Crystal  Case  Theory  Remark  Result
Ti2Pd on 6H-SiC(000-1)  -  r2SCAN  -  interfacial energy 1.23 J/m^2
P-4m2 HgCdTe2(001) [zincblende (100)] on P4/nmm CaHI(001)  -  r2SCAN+rVV10 with HSE06 band edges  -  hole barrier from the film into the substrate 1.71 eV; electron barrier from the substrate into the film -1.77 eV
ThSe(100)/Bi(01-12)  -  r2SCAN+rVV10  -  interface separation energy 0.87 J/m^2; shortest film–substrate distance 3.26 Å; ΔΦ (film relative to the substrate) -1.26 eV
P-3m1 Sc2C(01-11) on C2/c Y2SiO5(10-1)  -  r2SCAN+rVV10  this method failed a lab check: work of separation  interface separation energy 1.58 J/m^2
Ti0.7Mg0.3O1.7 on top of Ge  -  dielectric-dependent PBE0  a learned potential made the glass; this method failed its lab check  calculated forbidden gap width of the dielectric 4.987 eV
Te in place of Si at the interface of SiO2 on Si(001), abrupt model  0.42×10¹⁴ per cm²  r2SCAN  another sort of site lies lower; an idealized interface; this method failed its lab check  segregation energy relative to bulk silicon 0.25 eV; ΔV_dopant (electron energy, SiO2 − Si) -0.23 eV
NiSb2(110)/ZnSe(110) stack  -  r2SCAN+rVV10 with HSE06 band edges  this method failed a lab check: a barrier's change between two metals on one substrate  n-type Schottky barrier height 0.86 eV; p-type Schottky barrier height 1.49 eV
Pnma YScO3(001) on Im-3m Nb(110)  -  r2SCAN+rVV10  carriers leaked into the film; this method missed its lab check  film electronic permittivity (out-of-plane) 4.44
Hf(0001)/Bi12SiO20(110) stack  -  r2SCAN+rVV10 with HSE06 band edges  this method failed a lab check: a barrier's change between two metals on one substrate  p-type Schottky barrier height 1.85 eV
LiGa(100)/YPtSb(100)  -  r2SCAN+rVV10  -  shortest film–substrate distance 2.49 Å; potential step due to the interface dipole -0.23 eV
P4/mmm MnPt(001) on I41/amd BaCu2O2(001)  -  r2SCAN+rVV10 with HSE06 band edges  this method failed a lab check: a barrier's change between two metals on one substrate  n-type Schottky barrier height 1.83 eV; p-type Schottky barrier height 0.75 eV
Nb(110)/PrOBr(001) stack  -  r2SCAN+rVV10 with HSE06 band edges  this method failed a lab check: a barrier's change between two metals on one substrate; 4f levels left out  n-type Schottky barrier height 1.39 eV; p-type Schottky barrier height 3.99 eV
Rh(110)/BeSiN2(010)  -  r2SCAN+rVV10  this method failed a lab check: work of separation  interface separation energy 2.47 J/m^2
Cr(110) on ZrSiO4(101) (zircon structure)  -  r2SCAN+rVV10 with HSE06 band edges  -  n-type Schottky barrier height 2.23 eV
FePd gate electrode on ZrO2  -  r2SCAN  a learned potential made the glass  work function of the metal surface exposed by separating the interface 4.618 eV; work of separation W_sep without relaxation 1.174 J/m^2
Pt(111)–BaF2(111) interface  -  r2SCAN+rVV10  -  interfacial distance 2.30 Å
Sn occupying the Si site at the junction of C49 TiSi2(021) with Si(110)  1.19 x 10^14 cm^-2  r2SCAN  an idealized interface; this method failed its lab check  electron Schottky barrier height shift, doped minus undoped -0.03 eV
In0.875Al0.125As0.875P0.125/GaSb0.8125As0.1875 heterojunction, strained to InP (001)  -  HSE06 + SOC  -  electron barrier from the first layer into the second layer 0.609 eV; hole barrier from the first layer into the second layer -0.695 eV; calculated bandgap of the first layer 0.717 eV; calculated bandgap of the second layer 0.630 eV
CdGeAs2(100) covered by AlInAs2(001) [zincblende (100)], fit 4  -  r2SCAN+rVV10 with dielectric-dependent hybrid r2SCAN band edges  not checked against measurements  hole barrier from the film into the substrate -0.32 eV; electron barrier from the substrate into the film 0.81 eV
VB on β-Ga2O3(010)  -  r2SCAN with HSE06 band edges  this method failed its lab check  n-type Schottky barrier height 0.44 eV; p-type Schottky barrier height 3.75 eV
MgAu(110)/PbS(100)  -  r2SCAN+rVV10  this method failed a lab check: work of separation  interface separation energy 0.80 J/m^2
Fm-3m Ni(111) on P63/mmc SrCuAs(0001)  -  r2SCAN+rVV10  this method failed a lab check: work of separation  interface separation energy 1.23 J/m^2
PtSeTe on ZrSSe  -  r2SCAN+rVV10 with HSE06 band edges  unreliable, as it has next to no gap; this method failed a lab check: barrier for holes  hole barrier from the bottom layer into the top layer -1.209 eV
MgPd(110)/Si3Ge(112) [diamond structure (110)]  -  r2SCAN+rVV10  -  shortest film–substrate distance 2.40 Å; potential step due to the interface dipole -0.76 eV
NdZn(110)/Nb3Ge(110)  -  r2SCAN+rVV10  -  interface separation energy 3.02 J/m^2; shortest film–substrate distance 2.72 Å; ΔΦ (film relative to the substrate) -0.20 eV
Ni3B(001)/Ba3P14(010)  -  r2SCAN+rVV10  this method failed a lab check: work of separation  interface separation energy 2.80 J/m^2
LaOCl(001)/Cu2O(110)  -  r2SCAN+rVV10  -  interface separation energy 0.62 J/m^2; shortest film–substrate distance 2.20 Å; potential step due to the interface dipole -0.90 eV
HfW2(110)/BaSiN2(010) stack  -  r2SCAN+rVV10 with HSE06 band edges  this method failed a lab check: a barrier's change between two metals on one substrate  n-type Schottky barrier height 0.91 eV; p-type Schottky barrier height 3.23 eV
CuSe2/InGaP2(001) Schottky junction  -  r2SCAN with HSE06 band edges  this method failed its lab check  n-type Schottky barrier height 1.07 eV; p-type Schottky barrier height 0.66 eV
TiH2/3C-SiC(110) Schottky junction  -  r2SCAN with HSE06 band edges  this method failed its lab check  n-type Schottky barrier height 0.09 eV; p-type Schottky barrier height 2.13 eV
Sc3Ti gate electrode on Al2O3  -  r2SCAN  a learned potential made the glass; this method failed a lab check: effective work function on HfO₂  effective work function 3.435 eV
ScAlN2(100) [wurtzite (11-20)] covered by CdZnTe2(100) [zincblende (110)]  -  r2SCAN+rVV10 with HSE06 band edges  -  hole barrier from the film into the substrate 0.49 eV; electron barrier from the substrate into the film -2.19 eV